Compound & Space group & Theory & Result \\
\hline
CaYNiFeO6 & Pc & r2SCAN+U & largest local moment 3.15 μB; volume magnetization μ$_{0M}$ 0.55 T; lowest energy among non-FM spin configurations, referenced to FM 53.8 meV per magnetic atom \\
flinkite (Mn$_{3}$(AsO$_{4}$)(OH)$_{4}$) & - & r2SCAN+U & calculated direct gap E$_{g}$^dir 1.65 eV \\